{"formula": "clean monoclinic ZrO2(-111) surface", "case": "O atom (bonded to C and Si) of intact adsorbed Si(OEt)4, surface concentration Γ = 0.75 nm⁻²", "xc": "PBEsol ΔSCF on r²SCAN+rVV10 geometries", "remark": "its lab check passed, but had no case like this", "EB(O 1s) (adsorbate-free surface E_vac = 0, calibrated to one experimental line) [eV]": 537.26, "EB(O 1s) − EB(substrate O 1s) [eV]": 1.92}
{"formula": "HfSiO4", "sg": "I41/amd", "case": "F on O's site next to Si on Hf's site, charge +2, spin 1/2, about C1 symmetry", "xc": "PBEsol on HSE06 geometries", "total spin-up minus spin-down population of the F atoms [electrons]": 0.00, "total spin-up minus spin-down population of the Hf atoms [electrons]": -0.01, "total spin-up minus spin-down population of the O atoms [electrons]": 1.03, "total spin-up minus spin-down population of the Si atoms [electrons]": -0.01}